DFT results

PBE predicts that Fe₄Mn in I4/mmm, No. 139 (remark: doubtful) has a density of states within about 0.2 eV of the Fermi energy of 0.944 states/eV per atom, a spin polarization near the Fermi level of 9.60 % and a highest spin magnetic moment among all atomic sites of 2.345 Bohr magnetons.
LDA gives SiIn in I-4m2 a density of states within about 0.2 eV of the Fermi energy of 0.449 states/eV per atom and a Fermi-surface average of vF of 10.88 10⁵ m/s.
r2SCAN gives GeSb₂Zn in R3m, No. 160 a density of states within about 0.2 eV of the Fermi energy of 0.198 states/eV per atom and a Fermi-surface average of vF of 5.003 10⁵ m/s.
TPSS gives TaNb3VN5 in R3m a density of states within about 0.2 eV of the Fermi energy of 0.547 states/eV per atom.
LDA gives CoNiSi in F-43m a density of states within about 0.2 eV of the Fermi energy of 1.462 states/eV per atom, a Fermi-surface average of vF of 2.101 10⁵ m/s, a spin polarization near the Fermi level of -50.63 % and a highest spin magnetic moment among all atomic sites of 0.662 Bohr magnetons.
TPSS gives P₂SrV in I4/mmm, No. 139 a density of states within about 0.2 eV of the Fermi energy of 0.580 states/eV per atom.
PBE gives LaPt₅ in P6/mmm, No. 191 a density of states within about 0.2 eV of the Fermi energy of 0.712 states/eV per atom.
PBEsol predicts that Pd4SiGe in P-6m2 (at 9 GPa) has a density of states within about 0.2 eV of the Fermi energy of 0.447 states/eV per atom.